r2SCAN+rVV10 gives a polar o-phase (Pca21) HfO2 (111) film with 10 layers of metal ions and vacuum on both sides (polar axis c, bare) (remark: not checked against measurements) an average bond length of 2-fold coordinated O at the positive polar surface of 2.04 Å, an average Bader charge of O_2c on the P+ surface of -1.31 e, an average bond length of 3-fold coordinated O at the positive polar surface of 2.14 Å, an average Bader charge of O_3c on the P+ surface of -1.34 e, an average bond length of 4-fold coordinated O at the positive polar surface of 2.17 Å and an average Bader charge of O_4c on the P+ surface of -1.34 e.